crystal, case, method, remark, electronic reaction energy [eV], reaction free energy with each gas at 1 bar (200 °C) [eV], reaction free energy with each gas at 1 bar (300 °C) [eV], reaction free energy with each gas at 1 bar (400 °C) [eV]
reaction Sc(Me-amd)3(g) + 13/2 SiCl4(g) → ScSi(s) + 11/2 SiCl2(g) + 3 C2H2(g) + 6 HCN(g) + 15 HCl(g), "Me-amd: N,N'-dimethylacetamidinate", rev-vdW-DF2, "this method missed its lab check, putting depositions too far uphill", 40.31, 21.47, 18.08, 14.68